crystal; case; method; shortest Ru-S distance [Å]
one Ru atom on free-standing monolayer 1T-SnS2 with one S vacancy in the upper face; where it lands from above; r2SCAN+rVV10; 2.28